Pt2S3Se5Sn2, freestanding sheet by GGA-PBE → enthalpy of mixing from the two-dimensional end members SnPtS4 and SnPtSe4 of the same structure type 16.70 meV per atom
PtSSe3Sn, freestanding sheet by GGA-PBE (remark: doubtful: it includes the strain energy of another functional's geometry) → enthalpy of mixing from the two-dimensional end members SnPtS4 and SnPtSe4 of the same structure type 11.32 meV per atom
PtS2Se2Sn, freestanding sheet by TPSS (remark: doubtful: it includes the strain energy of another functional's geometry) → enthalpy of mixing from the two-dimensional end members SnPtS4 and SnPtSe4 of the same structure type 21.28 meV per atom
Pt2S5Se3Sn2, freestanding sheet by GGA-PBE → enthalpy of mixing from the two-dimensional end members SnPtS4 and SnPtSe4 of the same structure type 16.40 meV per atom
Pt2SSe7Sn2, freestanding sheet by GGA-PBEsol → enthalpy of mixing from the two-dimensional end members SnPtS4 and SnPtSe4 of the same structure type 5.804 meV per atom